Computed values

Within PET-OMat-S (machine-learned potential), BaCdLa2S5 (I4/mcm) is found to have a frequency of the lowest Γ-point optical mode (negative values denote imaginary frequencies) of 26.81 cm⁻¹. Sr2Pd3ZnGa4 (P-4m2) (on the lattice of Sr2Au3ZnGa4) was studied in DFT-r2SCAN, where its bulk modulus B0 equals 62 GPa. Within DFT-PBEsol, KAlSe2 (I-42d) (at 8 GPa) is found to have a volume per atom of 23 Å^3/atom. Within rev-vdW-DF2, Mo4SeTe7 (P3m1) (-3.6% biaxial strain in the (0001) plane) is found to have a volume per atom of 24 Å^3/atom. Within DFT-PBEsol, Ca4Hf3O10 (I4/mmm) is found to have a frequency of the lowest Γ-point optical mode (negative values denote imaginary frequencies) of -154.3 cm⁻¹. Within rVV10, BIn2Pd6 (Fm-3m) (remark: doubtful: it includes the strain energy of another functional's geometry) is found to have a formation enthalpy of -0.4 eV per atom. Al3Pt2 (P-3m1) (+1% [11-20] uniaxial strain) was studied in DFT-r2SCAN, where its mean transverse normal strain equals -0.275 %. Within DFT-r2SCAN, ordered Ba1.5Sr0.5MgSi2O7 (Cm) (under uniaxial strain of +3% in the [010] direction, other dimensions fixed) is found to have a strain energy of 6.148 meV per atom and a uniaxial stress (+ tensile, − compressive) of 4.756 GPa. Within DFT-r2SCAN, B4TaW2 (Immm) (sheared by +3.38% between the [100] and [010] axes) is found to have a mean distance to the closest neighbouring atom of 2.037 Å, a minimum first-shell distance around B of 1.823 Å and a first-shell B bond distance (max.) of 1.825 Å. B2CeCo3 (P6/mmm) (biaxial ε∥ = +2%, (0001) plane) was studied in DFT-PBEsol, where its electronic DOS in a window of about ±0.2 eV centered on the Fermi energy equals 0.673 states/eV per atom, its strain energy equals 8.592 meV per atom and its mean biaxial stress (tension positive) equals 5.689 GPa. Within DFT-HSE06, MgTe2O5 (C2/c) is found to have a calculated smallest direct gap of 3.901 eV. KBiNb2O6 (I-42m) was studied in DFT-PBEsol, where its volume per atom equals 13 Å^3/atom.